Within DFT (r2SCAN), a (0001)-oriented hexagonal ScMn6Sn6 surface (P6/mmm) (outermost layer 2 Sn, subsurface Sn) is found to have a work function φ of 4.57 eV.
Within DFT (r2SCAN), a (001)-oriented orthorhombic Ni3P surface (Cmcm) (outermost layer a half-occupied layer of NiP, subsurface Ni) is found to have an outward relaxation of surface P atoms relative to the slab center of -0.11 Å and an outward relaxation of surface Ni atoms relative to the slab center of -0.43 Å.
Within PBE0, Zn on Ga's site next to interstitial H in InGaZnO4 (P2/m) (an ordered alloy) is found to have an ε(+/0) − E_v of 0.50 eV.
Within r2SCAN+rVV10 with HSE06 band edges, Si_{C} in monoclinic C22H14 (P2_1) (lattice site 2a (0.45 0.62 0.85), host decomposition products as atomic reservoirs) is found to have an energy of formation for net charge 0 with the electron chemical potential at the VBM of 2.48 eV and an energy of formation for net charge -1 with the electron chemical potential at the VBM of 5.37 eV.
Within r2SCAN with HSE06 band edges, Sn_{In} in corundum-type In2S3 is found to have an ε(+/0) − E_v of 1.39 eV and an E_c − ε(+/0) of 0.00 eV.
a (10-10)-oriented trigonal BaAg2MgV2O8 surface (P-3) (outermost layer AgO (out of AgVO2), subsurface VO (out of AgVO2) and O, from the bulk band edges) was studied in DFT (r2SCAN), where its VBM depth below vacuum equals 6.50 eV.
The N_{O}-Cl_{O} complex in m-ZrO2 was studied in DFT (r2SCAN) (remark: Cl_O–N_O(+5) may not be converged), where its metastable ε(5+/4+) − E_v equals 0.66 eV.
Within r2SCAN with HSE06 band edges, P_{Si} in triclinic Rb2Li2SiO4 (P-1) (growth conditions most conducive to defect formation) (remark: further charges may be stable) is found to have a defect formation energy E^f for a mid-gap Fermi level of -0.22 eV.